crystal	functional	result
cubic Sc$_4$C$_3$(100) grown on tetragonal CaO$_2$(001)	r2SCAN+rVV10 with HSE06 band edges	valence band offset E$_v$(Sc$_4$C$_3$) − E$_v$(CaO$_2$) 2.74 eV; conduction band offset E$_c$(Sc$_4$C$_3$) − E$_c$(CaO$_2$) -1.40 eV
cubic SrTiO$_3$(100) grown on trigonal La$_2$O$_3$(0001)	r2SCAN+rVV10 with HSE06 band edges	valence band offset E$_v$(SrTiO$_3$) − E$_v$(La$_2$O$_3$) -0.280 eV; conduction band offset E$_c$(SrTiO$_3$) − E$_c$(La$_2$O$_3$) -2.22 eV